DFT results

DFT-r2SCAN predicts that the (110) surface plane of Sc<sub>5</sub>CoAg<sub>4</sub> [P4/mmm] (6.9 Å film) has a work function of 3.5 eV. SevenNet-0 (machine-learned potential) gives a neutral Al<sub>Pt</sub> center in Sr<sub>3</sub>Pt<sub>4</sub>Al<sub>4</sub> [I-42m] (33-atom cell, from the pure elements) a formation energy of 1.7 eV. r²SCAN+rVV10 predicts that an As<sub>P</sub> center in SrFe<sub>2</sub>P<sub>4</sub> [I4/mmm] (1 in 16) has a density of states within about 0.4 eV of the Fermi level of 0.526 states/eV per atom. DFT-PBEsol gives a Hf<sub>Ti</sub> center (site 1 of 2) in TiCo<sub>3</sub> [C2/m] (1 in 9) a substitution energy of 0.3 eV.